At the HISS level, the Si vacancy (V_Si) near the SiO2/4H-SiC(1-100) interface (on the 4H-SiC side, 3.8 Å from interface 2, site with 4 C nearest neighbors) (remark: one site in one model; a metastable level in HSE06; the same calculation in HSE06 missed its lab check) shows an ε(-1/-2) − E_VBM, 4H-SiC of 2.87 eV.